Computed values

crystal & symmetry & system & method & remark & magnetization M [μ_B/atom] \\
\hline
ULi$_2$Br$_6$ & P$\bar{3}$1c, no. 163 & 2D form, 2 layers thick & rVV10 & not the ground state & 0.2 \\
BiNi$_2$SbO$_8$ & Imm2, no. 44 & - & rMS-RPBEl & - & 0.2 \\
(100) VMnSb$_2$O$_8$ surface & Cmmm, no. 65 & t$_{film}$ = 9.7 Å & SOGGA & - & 0.3 \\
Pd$_2$PrSi$_2$ & I4/mmm, no. 139 & - & SCAN+rVV10 & not the ground state & 0.4 \\